1. orthorhombic Ag7Al3(001) surface (space group Amm2): DFT (r2SCAN) surface energy 0.9 J/m²
2. orthorhombic Ti2S (space group Pnnm): DFT (PBEsol) mass density 4.99 g/cm^3, energy relative to competing phases -53 meV per atom, Fermi-level density of states 0.68 per eV per atom; vs experiment: density 4.6 g/cm³